## triclinic RbSnCl2I [P-1]
r²SCAN+SOC results
remark: doubtful: it includes the strain energy of another functional's geometry
formation energy from the elements: -1.5 eV per atom

## Ti10SiGe [C2/m]
HSE06 results
remark: doubtful: it includes the strain energy of another functional's geometry
formation energy from the elements: -0.3 eV per atom

## Hf2Zr4Sn2Ge [Amm2]
r2SCAN results
formation energy from the elements: -0.7 eV per atom

## monoclinic ordered Cd0.5Hg0.25Zn0.25S [Pm]
r2SCAN results
formation energy from the elements: -0.7 eV per atom

## V7Ge [I4/mmm]
PET-MAD-S 1.6 (machine-learned potential) results
formation energy from the elements: -0.2 eV per atom

## monoclinic La2Rh2In3 [C2/m]
r2SCAN results
formation energy from the elements: -0.7 eV per atom

## orthorhombic AuHS [Aem2]
vdW-DF3-opt2 results
formation energy from the elements: -0.2 eV per atom

## Ga2AlAsTe3 [Cm]
r2SCAN results
formation energy from the elements: -0.4 eV per atom